{"compound": "Cl_Si substitutional defect at the (101) twin boundary of MnP-type NiSi", "system": "GB solute coverage = 1.98 atoms nm⁻²", "method": "r²SCAN + Landauer transport", "remark": "this method missed its lab check on pure metals' clean boundaries; a lower structure may exist; the solute changed the boundary's structure; may not be converged", "specific resistance added to the clean boundary's [fΩ m²]": 0.76, "specific resistance [fΩ m²]": 2.43, "mean electron reflection probability [%]": 60.3, "Landauer conductance per area [×10¹⁵ S/m²]": 0.2480}
{"compound": "C at the Σ5 (310)[001] symmetric tilt grain boundary of Rh (fcc)", "system": "interstitial segregant, 1.09 atoms/nm² of boundary", "method": "LAK + Landauer transport", "remark": "the same calculation in r2SCAN missed its lab check on pure metals' clean boundaries; may not be converged", "specific resistance added to the clean boundary's [fΩ m²]": 0.005, "specific resistance [fΩ m²]": 0.507, "mean electron reflection probability [%]": 54.7, "Landauer conductance per area [×10¹⁵ S/m²]": 1.078}
{"compound": "Ti at the Σ5 (310)[001] symmetric tilt grain boundary of Cu (fcc)", "system": "sitting substitutionally on Cu positions, solute excess counted as 1.24 solute atoms per nm²", "method": "LDA + Landauer transport", "remark": "the same calculation in r2SCAN missed its lab check on pure metals' clean boundaries; may not be converged; its magnetic state is unsure", "specific resistance added to the clean boundary's [fΩ m²]": 0.158, "specific resistance [fΩ m²]": 0.306, "mean electron reflection probability [%]": 26.0, "Landauer conductance per area [×10¹⁵ S/m²]": 0.8498}
{"compound": "O at the asymmetric 31° grain boundary (-5 -3 4)/(-3 2 1) in θ-CuAl2", "system": "lowest arrangement found, 1.81 solute atoms per nm²", "method": "PBEsol + Landauer transport", "remark": "the same calculation in r2SCAN missed its lab check on pure metals' clean boundaries", "specific resistance added to the clean boundary's [fΩ m²]": 0.126, "specific resistance [fΩ m²]": 1.06, "mean electron reflection probability (incident from the (-5 -3 4) grain) [%]": 51.7, "mean electron reflection probability (incident from the (-3 2 1) grain) [%]": 50.1, "Landauer conductance per area [×10¹⁵ S/m²]": 0.4811}
{"compound": "B at the Σ11 STGB (boundary plane (113), tilt axis [1-10]) in fcc Ir", "system": "interstitial segregant, 8.16 atoms/nm² of boundary", "method": "LAK + Landauer transport", "remark": "the same calculation in r2SCAN missed its lab check on pure metals' clean boundaries; may not be converged", "specific resistance added to the clean boundary's [fΩ m²]": 0.152, "specific resistance [fΩ m²]": 0.451, "mean electron reflection probability [%]": 47.5, "Landauer conductance per area [×10¹⁵ S/m²]": 1.053}
{"compound": "Mo at a (11-23)[1-100] STGB in hcp Ru", "system": "sitting substitutionally on Ru positions, solute excess counted as 1.21 solute atoms per nm²", "method": "PBEsol + Landauer transport", "remark": "the same calculation in r2SCAN missed its lab check on pure metals' clean boundaries; may not be converged", "specific resistance added to the clean boundary's [fΩ m²]": -0.003, "specific resistance [fΩ m²]": 0.645, "mean electron reflection probability [%]": 52.7, "Landauer conductance per area [×10¹⁵ S/m²]": 0.8173}
{"compound": "bcc Mo Σ5 (310)[001] symmetrical tilt grain boundary containing Si", "system": "sitting substitutionally on Mo positions, solute excess counted as 1.27 solute atoms per nm²", "method": "PBEsol + Landauer transport", "remark": "the same calculation in r2SCAN missed its lab check on pure metals' clean boundaries", "specific resistance added to the clean boundary's [fΩ m²]": 0.1, "specific resistance [fΩ m²]": 0.736, "mean electron reflection probability [%]": 48.2, "Landauer conductance per area [×10¹⁵ S/m²]": 0.6554}
{"compound": "tantalum on the Al sublattice at the Σ3 (112)[1-10] symmetric tilt grain boundary in RuAl with the CsCl structure", "system": "GB solute coverage = 2.29 atoms nm⁻²", "method": "LAK + Landauer transport", "remark": "the same calculation in r2SCAN missed its lab check on pure metals' clean boundaries; may not be converged", "specific resistance added to the clean boundary's [fΩ m²]": 0.065, "specific resistance [fΩ m²]": 0.762, "mean electron reflection probability [%]": 51.0, "Landauer conductance per area [×10¹⁵ S/m²]": 0.6692}
{"compound": "interstitial B at the (131) twin boundary in C54 TiSi2", "system": "1.37 solute atoms per nm², with a the shortest axis and c the longest", "method": "r²SCAN + Landauer transport", "remark": "this method missed its lab check on pure metals' clean boundaries; may not be converged", "specific resistance added to the clean boundary's [fΩ m²]": 0.040, "specific resistance [fΩ m²]": 1.98, "mean electron reflection probability [%]": 55.3, "Landauer conductance per area [×10¹⁵ S/m²]": 0.2789}
{"compound": "P at the Σ3 [1-10] symmetric tilt grain boundary with (111) boundary plane in bcc W", "system": "interstitial segregant, 5.75 atoms/nm² of boundary", "method": "r²SCAN + Landauer transport", "remark": "this method missed its lab check on pure metals' clean boundaries; the solute changed the boundary's structure; the functionals differ widely on the added resistance; may not be converged", "specific resistance added to the clean boundary's [fΩ m²]": 0.26, "specific resistance [fΩ m²]": 1.72, "mean electron reflection probability [%]": 59.3, "Landauer conductance per area [×10¹⁵ S/m²]": 0.3439}
{"compound": "fluorite CoSi2 Σ11 (113)[1-10] STGB containing Mo substituted for Si", "system": "GB solute coverage = 1.07 atoms nm⁻²", "method": "r²SCAN + Landauer transport", "remark": "this method missed its lab check on pure metals' clean boundaries; may not be converged", "specific resistance added to the clean boundary's [fΩ m²]": 0.74, "specific resistance [fΩ m²]": 2.73, "mean electron reflection probability [%]": 68.6, "Landauer conductance per area [×10¹⁵ S/m²]": 0.2515}
{"compound": "Ta substituting for Mo at the (112)[1-10] symmetric tilt grain boundary in C11b MoSi2", "system": "4.89 solute atoms per nm²", "method": "r²SCAN + Landauer transport", "remark": "this method missed its lab check on pure metals' clean boundaries; may not be converged; sensitive to the cell, as the crystal has few channels", "specific resistance added to the clean boundary's [fΩ m²]": 32.1, "specific resistance [fΩ m²]": 47.0, "mean electron reflection probability [%]": 86.0, "Landauer conductance per area [×10¹⁵ S/m²]": 0.01830}
{"compound": "chlorine on the Ni sublattice at the Σ3 (112)[1-10] symmetric tilt grain boundary in NiAl with the CsCl structure", "system": "GB solute coverage = 4.98 atoms nm⁻²", "method": "r²SCAN + Landauer transport", "remark": "this method missed its lab check on pure metals' clean boundaries", "specific resistance added to the clean boundary's [fΩ m²]": 1.01, "specific resistance [fΩ m²]": 1.30, "mean electron reflection probability [%]": 57.6, "Landauer conductance per area [×10¹⁵ S/m²]": 0.4423}